Relaxed structures from a DFT study of interstitial H near the interface of Al2SiO5 on GaN(0001)

They can include metastable forms and reference structures, such as a clean host or a free molecule. Learned potentials proposed many of the starting structures, and made any amorphous part.

A periodic cell (Al30Ga75H5N75O76Si15, net moment 1 μB), relaxed in r2SCAN:
276
Lattice="11.4785 0 0 -0.4415 11.47 0 0.5053 -0.5656 23.5528" pbc="T T T"
N 3.591 0.92 0.036
N 8.1 5.531 0.015
N 10.293 7.836 0.04
N 1.009 10.129 0.035
N 0.47 1.659 0.051
N 2.68 3.942 0.054
N 9.396 10.875 0.059
N 4.96 6.281 0.42
Ga 8.469 0.726 0.491
Ga 5.394 1.471 0.504
Ga 7.568 3.725 0.546
Ga 6.795 6.857 0.528
Ga 3.569 7.586 0.497
Ga 10.69 3 0.648
Ga 4.476 4.418 0.551
Ga 1.425 5.286 0.634
Ga 9.891 5.996 0.615
Ga 5.876 9.836 0.562
Ga 2.821 10.567 0.619
Ga 2.239 2.178 0.7
Ga 0.584 8.329 0.664
Ga 8.952 9.088 0.706
Ga -0.322 11.377 0.72
Ga 4.963 6.293 2.412
N 8.477 0.687 2.471
N 5.406 1.436 2.481
N 7.596 3.744 2.509
N 6.806 6.83 2.541
N 3.566 7.613 2.534
N 5.856 9.869 2.523
N 2.29 2.191 2.621
N 10.693 2.979 2.589
N 4.495 4.43 2.557
N 1.438 5.293 2.582
N 9.836 6.032 2.564
N 0.561 8.328 2.591
N 8.953 9.101 2.622
N 2.763 10.62 2.568
N -0.338 11.374 2.633
Ga 6.725 0.179 3.174
Ga 3.649 0.928 3.21
Ga 8.912 2.466 3.177
Ga 5.842 3.217 3.186
Ga 2.747 3.991 3.228
Ga 11.15 4.763 3.223
Ga 8.055 5.521 3.195
Ga 10.272 7.814 3.236
Ga 7.168 8.593 3.22
Ga 4.088 9.346 3.205
Ga 1.008 10.11 3.249
Ga 9.356 10.896 3.227
Ga 0.527 1.695 3.259
Ga 1.88 7.058 3.26
H 4.913 6.291 4.377
N 6.725 0.172 5.137
N 8.924 2.461 5.134
N 5.838 3.223 5.144
N 3.634 0.931 5.167
N 0.537 1.69 5.203
N 2.742 3.985 5.181
N 11.15 4.756 5.168
N 8.052 5.521 5.153
N 1.868 7.059 5.203
N 10.267 7.825 5.183
N 7.162 8.59 5.171
N 4.076 9.35 5.166
N 0.991 10.116 5.196
N 9.368 10.886 5.173
N 4.948 6.286 5.387
Ga 11.574 -0.095 5.844
Ga 8.486 0.686 5.802
Ga 5.399 1.44 5.794
Ga 2.305 2.199 5.83
Ga 10.687 2.973 5.799
Ga 7.603 3.732 5.787
Ga 4.5 4.445 5.843
Ga 1.431 5.269 5.824
Ga 9.826 6.033 5.794
Ga 6.768 6.812 5.833
Ga 0.548 8.341 5.847
Ga 8.932 9.101 5.812
Ga 5.835 9.863 5.814
Ga 2.755 10.623 5.84
Ga 3.601 7.609 5.873
N 5.382 1.454 7.742
N 7.601 3.732 7.74
N 9.831 6.037 7.738
N 11.566 -0.101 7.81
N 8.496 0.682 7.755
N 2.301 2.199 7.798
N 10.695 2.973 7.751
N 4.499 4.497 7.777
N 1.434 5.274 7.769
N 6.714 6.798 7.767
N 3.634 7.57 7.799
N 0.564 8.355 7.802
N 8.93 9.09 7.767
N 5.825 9.862 7.768
N 2.745 10.612 7.805
Ga 8.057 5.527 8.339
Ga 6.718 0.191 8.364
Ga 3.638 0.92 8.427
Ga 0.519 1.69 8.411
Ga 8.936 2.467 8.387
Ga 5.827 3.234 8.388
Ga 2.742 3.995 8.421
Ga 11.149 4.754 8.376
Ga 4.943 6.279 8.429
Ga 1.878 7.057 8.428
Ga 10.272 7.822 8.389
Ga 7.159 8.584 8.397
Ga 9.349 10.864 8.441
Ga 4.068 9.336 8.465
Ga 0.988 10.134 8.495
N 6.709 0.219 10.29
N 8.945 2.484 10.35
N 5.815 3.256 10.331
N 11.162 4.749 10.329
N 8.072 5.544 10.264
N 10.306 7.809 10.331
N 7.146 8.567 10.335
N 3.635 0.913 10.398
N 0.498 1.684 10.379
N 2.733 3.998 10.385
N 4.935 6.258 10.384
N 1.892 7.052 10.359
N 4.067 9.301 10.417
N 9.307 10.85 10.422
N 0.978 10.164 10.519
Ga 2.282 2.197 10.902
Ga 7.597 3.787 10.864
Ga 9.829 6.035 10.873
Ga 6.714 6.776 10.91
Ga 5.844 9.88 10.922
Ga 8.44 0.707 10.974
Ga 5.399 1.458 10.951
Ga 10.694 2.998 10.989
Ga 4.498 4.502 11.046
Ga 1.428 5.294 10.974
Ga 0.58 8.32 10.977
Ga 8.911 9.017 11.035
Ga 11.481 -0.072 11.069
Ga 3.64 7.522 11.138
Ga 2.811 10.597 11.139
H 9.026 8.672 12.52
O 5.996 10.325 12.637
O 7.563 3.829 12.714
O 9.784 5.672 12.722
O 6.824 6.408 12.701
O 8.341 1.075 12.846
O 5.444 1.81 12.816
O 2.228 2.079 12.77
O 0.965 8.184 12.802
O 11.072 0.364 12.926
O 11.094 3.152 12.902
O 4.155 4.166 12.909
O 1.173 5.465 12.871
O 3.564 7.09 12.922
O 3.301 10.506 12.915
Al 7.105 2.255 13.405
Al 0.603 1.768 13.522
Al 11.139 4.829 13.489
Al 8.177 5.432 13.508
Al 3.86 2.251 13.606
Al 2.119 6.694 13.786
Al 9.493 0.179 13.905
Si 6.432 10.075 14.127
O 8.118 10.095 14.057
Si 0.542 8.846 14.222
Al 6.347 7.05 14.307
Si 4.254 4.788 14.43
Si 2.858 10.835 14.408
O 10.484 8.923 14.511
O 1.322 10.238 14.461
O 8.127 7.044 14.626
O 3.451 0.937 14.71
O 5.93 8.651 14.679
O 8.701 4.487 14.898
O 5.526 5.62 14.865
Al 8.825 8.639 14.872
O 7.129 2.361 15.078
O 4.08 3.275 15.127
O 2.906 5.511 15.071
O 1.133 7.56 15.123
O 6.446 -0.275 15.177
O 0.758 1.696 15.197
O 11.177 5.232 15.266
O 9.711 0.726 15.499
O 3.53 10.29 15.863
Si 9.743 4.746 16.019
Al 11.554 6.747 16.453
O 8.627 9.186 16.47
Al 1.011 0.784 16.575
Si 6.65 2.424 16.554
Al 5.578 -0.355 16.658
Al 3.566 2.371 16.686
O 5.272 1.528 16.834
O 10.074 3.348 16.831
O 1.737 3.494 16.901
Al 2.732 5.023 16.898
O 0.72 10.543 16.891
Al 9.459 1.384 17.023
O 9.7 6.104 16.952
O 6.575 3.894 17.161
O 2.637 0.964 17.313
O 1.451 6.163 17.419
Al 2.625 10.637 17.411
O 7.737 1.616 17.539
O 3.884 6.638 17.533
O 11.138 8.114 17.474
O 6.743 6.826 17.559
Al 11.693 3.227 17.66
O 3.945 3.872 17.713
O 6.524 10.162 17.772
O 11.283 1.385 17.884
Si 8.128 9.705 17.86
Si 0.368 9.405 18.009
Al 8.433 6.756 18.176
O 2.011 9.05 18.212
O 4.185 10.823 18.227
O 9.343 -0.283 18.253
Si 5.327 6.955 18.287
Al 2.434 7.318 18.397
Al 5.505 4.055 18.499
O 8.386 8.437 18.866
O 11.299 4.142 19.086
O 4.974 8.292 19.133
Al 5.414 10.044 19.192
O 11.222 10.196 19.236
Al 10.728 0.155 19.259
O 8.78 5.319 19.254
O 5.395 5.633 19.339
Al 7.522 1.793 19.394
O 9.171 2.562 19.396
O 6.175 2.897 19.632
Si 9.757 4.109 19.615
O 7.079 0.16 20.009
O 2.199 6.921 20.012
O 10.672 0.913 20.902
O 5.384 9.979 21.032
Al 5.663 5.955 21.075
O 10.141 3.838 21.245
O 1.76 -0.376 21.296
O 7.675 2.131 21.314
O 1.401 2.557 21.281
O 2.369 4.696 21.286
O 9.434 7.282 21.26
O 6.39 7.51 21.272
O 8.07 9.88 21.291
O 4.583 2.477 21.4
O 0.36 6.032 21.438
O 0.272 8.633 21.428
O 2.947 9.026 21.351
Al 9.445 2.171 21.535
Si 6.178 2.937 21.518
Si 2.431 6.323 21.48
Si 6.767 10.802 21.456
Al 0.48 4.223 21.565
O 6.416 4.536 21.595
O 4.11 6.646 21.565
Al 7.981 8.159 21.608
Al 4.612 8.452 21.59
Al 0.825 0.978 21.751
Al 3.047 3.152 21.765
Si 10.912 7.306 21.841
Si 1.541 9.589 21.816
H 8.627 4.967 22.548
H 4.047 0.366 22.568
H 9.908 10.239 22.592
N 7.187 -0.344 23.223
N 2.306 6.519 23.342
N 9.47 1.939 23.419
N 6.312 2.666 23.398
N 11.703 4.166 23.496
N 7.77 8.066 23.517
N 4.646 8.759 23.491

A periodic cell (Al30Ga75H5N75O76Si15, charge -1), relaxed in r2SCAN:
276
Lattice="11.4785 0 0 -0.4415 11.47 0 0.5053 -0.5656 23.5528" pbc="T T T"
N 3.594 0.914 0.015
N 0.464 1.66 0.046
N 10.277 7.842 0.044
N 7.238 8.611 0.027
N 0.997 10.139 0.022
N 2.697 3.956 0.067
N 8.083 5.545 0.063
N 9.381 10.871 0.071
Ga 8.458 0.721 0.51
Ga 5.385 1.496 0.502
Ga 3.642 7.531 0.533
Ga 7.569 3.733 0.559
Ga 4.51 4.513 0.568
Ga 1.417 5.289 0.618
Ga 9.882 6 0.611
Ga 6.708 6.825 0.606
Ga 0.58 8.333 0.635
Ga 5.845 9.828 0.568
Ga 2.82 10.548 0.595
Ga 2.246 2.18 0.67
Ga 10.691 3.004 0.656
Ga 8.937 9.079 0.717
Ga -0.331 11.377 0.714
N 8.469 0.688 2.485
N 5.397 1.448 2.478
N 7.595 3.74 2.519
N 4.514 4.494 2.523
N 6.748 6.812 2.548
N 3.619 7.554 2.507
N 5.842 9.877 2.528
N 2.291 2.166 2.582
N 10.694 2.984 2.596
N 1.434 5.291 2.555
N 9.84 6.034 2.565
N 0.55 8.343 2.555
N 8.947 9.101 2.629
N 2.761 10.604 2.551
N -0.348 11.377 2.627
Ga 4.967 6.286 3.142
Ga 6.71 0.185 3.177
Ga 3.644 0.913 3.197
Ga 0.531 1.698 3.25
Ga 8.912 2.472 3.183
Ga 5.823 3.237 3.187
Ga 2.752 3.976 3.166
Ga 11.166 4.771 3.239
Ga 8.057 5.527 3.184
Ga 1.875 7.069 3.202
Ga 10.276 7.816 3.229
Ga 7.158 8.591 3.204
Ga 4.076 9.318 3.2
Ga 1.002 10.112 3.234
Ga 9.351 10.896 3.227
N 6.713 0.181 5.136
N 8.925 2.47 5.137
N 5.81 3.253 5.14
N 2.729 3.898 5.082
N 8.079 5.521 5.139
N 5.035 6.307 5.058
N 1.806 7.124 5.105
N 3.637 0.899 5.153
N 0.525 1.686 5.193
N 11.193 4.77 5.179
N 10.252 7.836 5.175
N 7.165 8.607 5.154
N 4.064 9.302 5.157
N 0.98 10.137 5.181
N 9.361 10.893 5.171
Ga 11.567 -0.087 5.831
Ga 8.478 0.694 5.792
Ga 5.385 1.471 5.777
Ga 2.31 2.18 5.793
Ga 10.701 2.997 5.787
Ga 7.581 3.743 5.765
Ga 4.426 4.59 5.803
Ga 1.561 5.304 5.828
Ga 9.851 6.029 5.778
Ga 6.736 6.803 5.751
Ga 3.616 7.441 5.823
Ga 0.54 8.356 5.812
Ga 8.92 9.104 5.796
Ga 5.81 9.852 5.787
Ga 2.765 10.585 5.818
H 3.196 5.778 6.436
N 8.498 0.683 7.746
N 5.386 1.45 7.731
N 10.694 2.97 7.744
N 7.61 3.727 7.726
N 9.823 6.038 7.728
N 6.7 6.795 7.714
N 5.831 9.869 7.747
N 11.566 -0.098 7.801
N 2.305 2.205 7.776
N 4.539 4.473 7.782
N 1.391 5.262 7.802
N 3.656 7.606 7.794
N 0.568 8.355 7.778
N 8.93 9.091 7.754
N 2.746 10.62 7.79
Ga 6.719 0.19 8.341
Ga 8.044 5.534 8.305
Ga 3.639 0.927 8.404
Ga 0.527 1.698 8.391
Ga 8.939 2.469 8.37
Ga 5.84 3.227 8.377
Ga 2.756 4.013 8.391
Ga 11.131 4.752 8.375
Ga 4.932 6.276 8.399
Ga 1.898 7.05 8.392
Ga 10.277 7.82 8.363
Ga 7.15 8.574 8.357
Ga 4.074 9.345 8.443
Ga 9.349 10.864 8.425
Ga 0.993 10.132 8.468
N 8.07 5.547 10.241
N 6.712 0.222 10.272
N 8.948 2.485 10.34
N 5.824 3.252 10.332
N 11.153 4.75 10.336
N 1.896 7.056 10.338
N 10.307 7.812 10.309
N 7.143 8.566 10.305
N 3.637 0.915 10.385
N 0.502 1.69 10.366
N 2.74 4.001 10.374
N 4.937 6.257 10.371
N 4.072 9.308 10.403
N 9.308 10.854 10.412
N 0.979 10.169 10.498
Ga 5.402 1.458 10.943
Ga 2.287 2.204 10.888
Ga 7.602 3.792 10.855
Ga 9.824 6.041 10.861
Ga 6.713 6.776 10.891
Ga 0.584 8.32 10.95
Ga 5.847 9.882 10.901
Ga 11.486 -0.067 11.049
Ga 8.437 0.712 10.962
Ga 10.695 3 10.984
Ga 4.503 4.501 11.038
Ga 1.43 5.298 10.954
Ga 8.908 9.014 11.008
Ga 3.642 7.524 11.117
Ga 2.815 10.596 11.122
H 9.01 8.655 12.492
O 6.007 10.347 12.614
O 7.574 3.836 12.708
O 9.788 5.685 12.717
O 6.839 6.416 12.685
O 8.342 1.09 12.837
O 5.447 1.812 12.809
O 2.231 2.089 12.757
O 0.963 8.185 12.77
O 11.082 0.375 12.912
O 11.095 3.158 12.9
O 4.161 4.166 12.921
O 1.188 5.459 12.868
O 3.574 7.091 12.907
O 3.303 10.467 12.897
Al 7.104 2.267 13.406
Al 0.612 1.779 13.518
Al 11.143 4.839 13.484
Al 8.185 5.436 13.509
Al 3.863 2.249 13.608
Al 2.147 6.673 13.788
Al 9.5 0.193 13.889
O 8.134 10.104 14.021
Si 6.447 10.087 14.103
Si 0.551 8.832 14.194
Al 6.348 7.054 14.286
Si 4.273 4.776 14.448
Si 2.867 10.815 14.39
O 10.492 8.901 14.484
O 1.329 10.221 14.45
O 8.124 7.048 14.627
O 5.939 8.66 14.641
O 3.453 0.913 14.672
O 8.727 4.491 14.896
O 5.555 5.612 14.854
Al 8.832 8.645 14.851
O 7.098 2.409 15.077
O 4.085 3.264 15.142
O 2.945 5.523 15.103
O 1.152 7.551 15.095
O 6.467 -0.27 15.163
O 0.78 1.724 15.194
O 11.185 5.251 15.265
O 9.718 0.762 15.473
O 3.546 10.286 15.851
Si 9.755 4.763 16.03
Al 0.094 6.757 16.439
O 8.632 9.249 16.425
Al 1.053 0.819 16.576
Si 6.658 2.444 16.571
Al 5.606 -0.364 16.654
Al 3.611 2.404 16.743
O 5.291 1.528 16.839
O 10.103 3.368 16.844
O 0.754 10.575 16.88
Al 9.482 1.392 17.014
O 1.771 3.518 16.954
Al 2.78 5.053 16.963
O 9.696 6.117 16.963
O 6.596 3.898 17.215
O 2.675 0.982 17.313
O 1.46 6.185 17.423
O 11.153 8.148 17.416
Al 2.65 10.644 17.402
O 7.755 1.602 17.513
Al 11.714 3.244 17.69
O 3.888 6.616 17.688
O 6.711 6.789 17.724
O 3.997 3.888 17.754
Si 8.14 9.712 17.835
O 6.526 10.138 17.756
O 11.306 1.394 17.88
Si 0.382 9.426 17.981
O 9.352 -0.268 18.241
Al 8.429 6.738 18.232
O 2.019 9.062 18.204
O 4.206 10.816 18.221
Si 5.321 6.903 18.515
Al 2.41 7.329 18.452
Al 5.554 4.081 18.594
O 8.434 8.451 18.823
O 11.312 4.106 19.144
Al 5.44 10.07 19.218
O 11.226 10.202 19.211
Al 10.738 0.161 19.253
O 8.819 5.302 19.267
O 4.964 8.311 19.262
Al 7.542 1.724 19.376
O 9.168 2.534 19.389
O 5.383 5.588 19.54
O 6.203 2.814 19.627
Si 9.755 4.075 19.644
O 7.079 0.083 19.962
O 2.061 6.957 20.053
O 10.676 0.902 20.905
O 5.351 10.021 21.079
O 1.74 -0.376 21.28
O 7.681 1.979 21.323
O 1.417 2.561 21.286
O 10.114 3.79 21.27
O 2.326 4.722 21.293
O 9.383 7.313 21.274
O 6.359 7.497 21.327
O 2.932 9.046 21.342
O 8.042 9.864 21.328
O 4.613 2.617 21.397
O 0.247 6.004 21.442
O 0.239 8.635 21.437
Si 6.247 2.933 21.507
O 6.707 4.475 21.482
Al 5.68 5.873 21.502
Si 2.436 6.348 21.49
O 4.062 6.678 21.483
Al 4.609 8.437 21.529
Si 6.753 10.805 21.478
Al 9.44 2.13 21.565
Al 0.455 4.226 21.56
Al 0.832 0.987 21.75
Al 7.93 8.147 21.685
Al 3.05 3.2 21.778
Si 10.866 7.307 21.841
Si 1.522 9.588 21.803
H 4.061 0.34 22.547
H 8.557 4.982 22.595
H 9.885 10.232 22.605
N 7.179 -0.341 23.25
N 2.313 6.521 23.347
N 9.467 1.929 23.445
N 6.32 2.687 23.4
N 11.692 4.162 23.496
N 5.481 5.714 23.508
N 4.631 8.734 23.482

A periodic cell (Al30Ga75H5N75O76Si15, charge -1), relaxed in r2SCAN:
276
Lattice="11.4785 0 0 -0.4415 11.47 0 0.5053 -0.5656 23.5528" pbc="T T T"
N 0.44 1.661 0.04
N 7.24 8.608 0.038
N 1 10.141 0.045
N 2.695 3.966 0.061
N 8.073 5.546 0.086
N 10.284 7.844 0.069
N 9.379 10.867 0.076
Ga 8.458 0.721 0.507
Ga 5.392 1.488 0.45
Ga 3.64 7.545 0.55
Ga 7.547 3.73 0.585
Ga 4.508 4.536 0.555
Ga 9.875 6 0.625
Ga 6.697 6.827 0.627
Ga 5.85 9.835 0.567
Ga 2.821 10.584 0.624
Ga 2.225 2.191 0.656
Ga 10.679 3.003 0.664
Ga 1.426 5.284 0.654
Ga 0.592 8.333 0.665
Ga 8.937 9.079 0.729
Ga -0.335 11.38 0.722
N 5.463 1.389 2.378
N 8.491 0.679 2.485
N 2.202 2.177 2.548
N 7.55 3.73 2.542
N 4.521 4.58 2.486
N 3.614 7.59 2.538
N 5.857 9.863 2.53
N 10.66 2.984 2.603
N 1.449 5.274 2.6
N 9.826 6.032 2.58
N 6.736 6.816 2.582
N 0.572 8.335 2.597
N 8.952 9.093 2.644
N 2.771 10.671 2.578
N -0.352 11.364 2.637
Ga 6.726 0.177 3.147
Ga 3.676 1.059 3.228
Ga 0.5 1.695 3.24
Ga 8.879 2.474 3.18
Ga 5.71 3.19 3.195
Ga 2.825 3.922 3.219
Ga 11.159 4.762 3.22
Ga 8.034 5.506 3.187
Ga 4.949 6.312 3.16
Ga 1.892 7.047 3.235
Ga 10.282 7.811 3.234
Ga 7.162 8.588 3.211
Ga 4.072 9.372 3.182
Ga 1.027 10.131 3.24
Ga 9.355 10.89 3.231
H 4.105 2.674 3.84
N 6.717 0.186 5.125
N 8.935 2.463 5.143
N 4.949 6.285 5.13
N 3.619 0.879 5.223
N 0.543 1.693 5.197
N 5.887 3.246 5.187
N 2.72 4.011 5.201
N 11.14 4.762 5.172
N 8.056 5.533 5.151
N 1.868 7.067 5.187
N 10.27 7.83 5.185
N 7.158 8.594 5.167
N 4.074 9.341 5.152
N 0.984 10.115 5.194
N 9.365 10.89 5.18
Ga 11.578 -0.088 5.83
Ga 8.478 0.692 5.79
Ga 5.383 1.464 5.779
Ga 2.324 2.205 5.813
Ga 10.697 2.975 5.787
Ga 7.623 3.745 5.787
Ga 4.515 4.498 5.772
Ga 1.425 5.281 5.808
Ga 9.819 6.04 5.779
Ga 6.707 6.797 5.767
Ga 3.648 7.559 5.794
Ga 0.556 8.342 5.828
Ga 8.926 9.099 5.798
Ga 5.827 9.873 5.784
Ga 2.751 10.595 5.841
N 8.498 0.688 7.749
N 5.385 1.46 7.741
N 10.701 2.977 7.747
N 7.617 3.738 7.749
N 4.505 4.513 7.738
N 9.833 6.042 7.73
N 6.705 6.798 7.726
N 3.647 7.561 7.748
N 5.826 9.87 7.747
N 11.568 -0.097 7.805
N 2.305 2.202 7.798
N 1.431 5.282 7.765
N 0.567 8.358 7.79
N 8.932 9.094 7.757
N 2.745 10.6 7.815
Ga 6.717 0.197 8.346
Ga 8.055 5.54 8.317
Ga 3.641 0.917 8.408
Ga 0.526 1.696 8.398
Ga 8.942 2.472 8.38
Ga 5.827 3.249 8.357
Ga 2.753 4.006 8.389
Ga 11.151 4.761 8.364
Ga 4.945 6.279 8.402
Ga 1.891 7.061 8.397
Ga 10.276 7.825 8.369
Ga 7.154 8.581 8.36
Ga 4.073 9.322 8.433
Ga 9.349 10.868 8.426
Ga 0.988 10.135 8.483
N 8.075 5.555 10.247
N 6.713 0.227 10.274
N 8.951 2.49 10.346
N 5.816 3.267 10.313
N 11.166 4.756 10.321
N 1.9 7.058 10.336
N 10.309 7.816 10.312
N 7.145 8.57 10.305
N 3.638 0.913 10.389
N 0.502 1.692 10.37
N 2.742 4.006 10.368
N 4.939 6.261 10.368
N 4.074 9.297 10.39
N 9.309 10.857 10.415
N 0.977 10.17 10.507
Ga 7.599 3.796 10.848
Ga 5.403 1.468 10.933
Ga 2.289 2.205 10.885
Ga 9.832 6.043 10.859
Ga 6.716 6.782 10.894
Ga 5.846 9.885 10.898
Ga 8.439 0.714 10.967
Ga 10.699 3.006 10.983
Ga 4.502 4.507 11.043
Ga 1.436 5.301 10.96
Ga 0.584 8.322 10.955
Ga 8.909 9.018 11.012
Ga 11.485 -0.064 11.057
Ga 3.644 7.525 11.123
Ga 2.819 10.591 11.119
H 9.008 8.649 12.492
O 6.006 10.345 12.611
O 7.57 3.84 12.7
O 9.793 5.685 12.71
O 6.836 6.418 12.685
O 8.343 1.093 12.839
O 5.45 1.821 12.797
O 2.231 2.1 12.752
O 0.966 8.176 12.771
O 11.082 0.379 12.915
O 11.097 3.163 12.895
O 4.161 4.17 12.918
O 1.19 5.458 12.867
O 3.574 7.086 12.906
O 3.306 10.429 12.889
Al 7.104 2.272 13.405
Al 0.615 1.784 13.517
Al 11.143 4.84 13.488
Al 8.187 5.438 13.504
Al 3.864 2.248 13.603
Al 2.148 6.671 13.793
Al 9.5 0.198 13.895
O 8.136 10.106 14.015
Si 6.448 10.089 14.1
Si 0.551 8.829 14.193
Al 6.35 7.053 14.291
Si 4.272 4.774 14.449
O 1.328 10.219 14.441
Si 2.872 10.8 14.38
O 10.491 8.897 14.474
O 3.461 0.899 14.642
O 8.127 7.047 14.623
O 5.943 8.661 14.639
Al 8.832 8.646 14.849
O 8.742 4.49 14.882
O 5.555 5.609 14.853
O 7.094 2.417 15.075
O 4.08 3.261 15.137
O 2.945 5.524 15.102
O 1.153 7.552 15.097
O 6.467 -0.266 15.157
O 0.787 1.729 15.191
O 11.193 5.253 15.264
O 9.721 0.769 15.476
O 3.548 10.282 15.844
Si 9.761 4.762 16.025
Al 0.094 6.76 16.446
O 8.633 9.259 16.416
Al 1.053 0.821 16.573
Si 6.658 2.45 16.57
Al 5.61 -0.355 16.651
O 5.289 1.535 16.832
Al 3.609 2.417 16.752
O 10.11 3.368 16.833
O 0.755 10.576 16.874
Al 9.483 1.399 17.02
O 1.78 3.521 16.956
Al 2.784 5.063 16.97
O 9.699 6.118 16.955
O 6.599 3.906 17.21
O 2.679 0.984 17.3
O 1.461 6.19 17.427
O 11.152 8.155 17.413
Al 2.654 10.645 17.394
O 7.754 1.604 17.509
Al 0.241 3.247 17.687
O 3.885 6.613 17.679
O 6.713 6.786 17.711
O 4.004 3.896 17.753
Si 8.144 9.716 17.83
O 6.53 10.145 17.751
O 11.313 1.398 17.878
Si 0.385 9.431 17.981
O 9.358 -0.265 18.236
Al 8.429 6.737 18.227
O 2.022 9.066 18.199
O 4.208 10.823 18.213
Si 5.321 6.906 18.502
Al 2.415 7.335 18.458
Al 5.562 4.091 18.593
O 8.439 8.45 18.811
O 11.315 4.121 19.129
O 4.96 8.315 19.231
Al 5.439 10.065 19.208
O 11.233 10.209 19.21
Al 10.738 0.166 19.255
O 8.825 5.309 19.264
Al 7.551 1.736 19.379
O 9.178 2.545 19.365
O 5.381 5.6 19.535
O 6.21 2.824 19.62
Si 9.763 4.081 19.639
O 7.098 0.088 19.961
O 2.055 6.969 20.058
O 10.668 0.91 20.904
O 5.358 10.018 21.064
O 1.734 -0.374 21.293
O 7.691 2.009 21.311
O 1.415 2.568 21.293
O 10.126 3.794 21.266
O 2.323 4.731 21.295
O 9.39 7.3 21.296
O 6.352 7.514 21.328
O 8.056 9.843 21.307
O 4.615 2.648 21.38
O 2.929 9.058 21.353
Si 6.251 2.955 21.503
O 6.708 4.499 21.474
Al 5.672 5.891 21.504
O 0.267 6.015 21.468
Si 2.424 6.356 21.499
O 4.051 6.694 21.486
O 0.236 8.643 21.458
Si 6.771 10.788 21.46
Al 9.44 2.141 21.581
Al 0.461 4.232 21.586
Al 4.602 8.451 21.555
Al 0.823 0.992 21.75
Al 7.933 8.135 21.694
Al 3.051 3.212 21.777
Si 1.521 9.595 21.825
Si 10.872 7.312 21.866
H 4.025 0.337 22.525
H 8.536 4.983 22.619
H 9.889 10.222 22.61
N 7.195 -0.347 23.217
N 6.313 2.7 23.381
N 2.317 6.521 23.369
N 4.087 0.365 23.544
N 9.454 1.936 23.455
N 11.693 4.166 23.52
N 5.48 5.741 23.501
N 4.625 8.754 23.502
